According to r2SCAN+D3, amorphous As0.19Te0.178Se0.632 (remark: a learned potential made the glass) has a formation energy per atom (ΔEf) of 0.0378 eV/atom.
At the r2SCAN+rVV10 level, amorphous In0.18Ge0.3Te0.52 (remark: a learned potential made the glass) shows a density (d) of 5.663 g/cm³, a Young's modulus E of 28.4 GPa, an average coordination number Z of 3.18, a mean bond length of 2.788 Å and a formation energy per atom (E_form) of -0.0879 eV/atom.
According to r²SCAN, amorphous In0.41Sn0.37Al0.22O1.685 (remark: a learned potential made the glass) has a static dielectric constant ε0 of 13.8.
At the r²SCAN level, amorphous Zr0.73Sr0.14Ta0.13O1.925 (remark: a learned potential made the glass) shows a static dielectric constant ε0 of 22.1.
According to r²SCAN, Fe0.61Si0.19P0.2 glass (remark: a learned potential made the glass) has a density (d) of 6.434 g/cm³, an average coordination number Z of 11.2, a mean bond length of 2.526 Å and a formation energy per atom (E_form) of -0.133 eV/atom.
According to r2SCAN with HSE06's shift, amorphous Ge0.18Se0.24S0.58 (remark: a learned potential made the glass) has an optical constant n at 1550 nm of 2.225.
At the r²SCAN level, amorphous Sb0.47Se0.53 (remark: a learned potential made the glass) shows a static dielectric constant ε0 of 27.1.
According to r2SCAN with HSE06's shift, amorphous Si0.69Y0.31O1.845 (remark: a learned potential made the glass) has a calculated Eg (Tauc) of 6.62 eV and an optical constant n at 633 nm of 1.645.